Calculated properties

Compound, Symmetry, Case, Theory, Remark, Result
MgTi5Ni6, C2/m, "Ta substituting for Ti (site 2 of 3), 1 in 10", HISS, -, density of states within about 0.4 eV of the Fermi level 0.514 states/eV per atom
tetragonal AuCa2Cu, P4/mmm, -, HSE06 hybrid DFT, -, density of states within about 0.4 eV of the Fermi level 0.572 states/eV per atom
tetragonal AgCu5Pd2, I4/mmm, "v_{Ag} (q = 0) defect, 32-atom cell", r2SCAN+D3(BJ)-ATM, -, density of states within about 0.4 eV of the Fermi level 0.337 states/eV per atom
tetragonal MnV4W3, P4/mmm, -, r2SCAN meta-GGA, -, density of states within about 0.4 eV of the Fermi level 0.657 states/eV per atom
tetragonal GaSb3Zr2, P-4m2, "v_{Sb} (q = 0) defect (9-fold site), 24-atom cell", r2SCAN meta-GGA, -, density of states within about 0.4 eV of the Fermi level 0.437 states/eV per atom
orthorhombic Ag3Pd13, Amm2, -, HSE06 hybrid DFT, -, density of states within about 0.4 eV of the Fermi level 0.980 states/eV per atom
orthorhombic CHf3N3V, Amm2, -, DFT-LDA, -, density of states within about 0.4 eV of the Fermi level 0.392 states/eV per atom; spin polarisation near the Fermi level 6.85 %; largest spin moment on one atom 0.723 μB
rhombohedral Ca3PtZn8, R-3m, -, r2SCAN meta-GGA, -, density of states within about 0.4 eV of the Fermi level 0.401 states/eV per atom
YSc5C2, C2/m, -, HSEsol, -, density of states within about 0.4 eV of the Fermi level 0.742 states/eV per atom; energy of mixing from Y3C and Sc3C in the Immm structure 20.93 meV/atom
α-As2Cu2O7, -, "Cl_{O} defect (site 1 of 4), 1 in 28", DFT (PBEsol), "not the ground state; doubtful: the moment doesn't fit the electron count, so bands are partly filled on this k-mesh", density of states within about 0.4 eV of the Fermi level 0.201 states/eV per atom; spin polarisation near the Fermi level -28.85 %; net spin moment of the cell 6.747 μB; largest spin moment on one atom 0.570 μB
tetragonal O6ReU, P4/mmm, -, r2SCAN meta-GGA, -, density of states within about 0.4 eV of the Fermi level 0.585 states/eV per atom; energy of mixing from UO3 and ReO3 in the Pm-3m structure 140.6 meV/atom
FeAlSi, I4mm, "neutral Fe-on-Al antisite, 27-atom cell", r2SCAN meta-GGA, -, density of states within about 0.4 eV of the Fermi level 0.203 states/eV per atom; spin polarisation near the Fermi level 12.76 %; net spin moment of the cell 10.02 μB; largest spin moment on one atom 2.273 μB
Sr5Pd2Sn, Fmmm, -, r2SCAN+SOC, -, density of states within about 0.4 eV of the Fermi level 0.562 states/eV per atom
tetragonal Hf4MgN5, I4/m, "v_{Hf} (q = 0) defect, 30-atom cell", r2SCAN meta-GGA, -, density of states within about 0.4 eV of the Fermi level 0.163 states/eV per atom
monoclinic LaPt4Si4Th, C2/m, -, r2SCAN meta-GGA, -, density of states within about 0.4 eV of the Fermi level 0.518 states/eV per atom
Pd2Ag7, P-62m, -, r2SCAN meta-GGA, -, density of states within about 0.4 eV of the Fermi level 0.277 states/eV per atom
tetragonal Al2Co2Cu, I4/mmm, -, DFT (PBEsol), -, density of states within about 0.4 eV of the Fermi level 0.739 states/eV per atom; spin polarisation near the Fermi level -51.98 %; largest spin moment on one atom 1.208 μB
Zn7Ga3, P-1, "neutral Ga-on-Zn antisite (site 3 of 4), 30-atom cell", DFT (PBEsol), -, density of states within about 0.4 eV of the Fermi level 0.290 states/eV per atom
tetragonal BaO8Ta5, P4/m, "v_{O} (q = 0) defect (site 2 of 2), 28-atom cell", mTASK, -, density of states within about 0.4 eV of the Fermi level 0.142 states/eV per atom
tetragonal MnPt2Zr, P4/mmm, "Pt_{Zr} (q = 0) defect, 32-atom cell", r2SCAN meta-GGA, -, density of states within about 0.4 eV of the Fermi level 0.505 states/eV per atom; spin polarisation near the Fermi level -59.24 %; net spin moment of the cell 27.7 μB; largest spin moment on one atom 3.850 μB
NiZnAs, F-43m, "In substituting for Zn, 1 in 8", DFT-LDA, -, density of states within about 0.4 eV of the Fermi level 0.382 states/eV per atom
Ni4AuAgIn6, P2/m, "neutral Au-on-In antisite (next to 1 Ag, 1 Au, 3 In and 4 Ni), 36-atom cell", DFT (PBEsol), -, density of states within about 0.4 eV of the Fermi level 0.486 states/eV per atom
orthorhombic La2Pd3Sn4Zn, C222, "Ge_{Sn} defect (site 1 of 3), 1 in 12", DFT (PBEsol), -, density of states within about 0.4 eV of the Fermi level 0.445 states/eV per atom
orthorhombic La3Sb4Y, Cmmm, "O_{i} (q = 0) defect, 32-atom cell", r2SCAN meta-GGA, -, density of states within about 0.4 eV of the Fermi level 0.117 states/eV per atom